- TiNi₄Sn₃ (I4/mmm): SCAN (remark: doubtful: it includes the strain energy of another functional's geometry) formation enthalpy -0.19 eV per atom
- Ag₄InGa₅ (Cm): PET-OMat-S (machine-learned potential) formation enthalpy 0.04 eV per atom
- Ce₂CoIr₃B₄C₂ (C222): r2SCAN-L (remark: doubtful: it includes the strain energy of another functional's geometry) formation enthalpy -0.62 eV per atom
- Ba2TiO3F2 (P4/nmm): PBEsol formation enthalpy -3.44 eV per atom
- Ti₃Ge (Pm3̄n): r2SCAN formation enthalpy -0.44 eV per atom
- Cd₅ZnS₂Te₄ (P3m1): HSE06 formation enthalpy -0.61 eV per atom
- SrRhPdO₆ (P312): PBEsol formation enthalpy -1.14 eV per atom
- BaAu₃Ge (I4mm): optB88-vdW (remark: doubtful: it includes the strain energy of another functional's geometry) formation enthalpy -0.57 eV per atom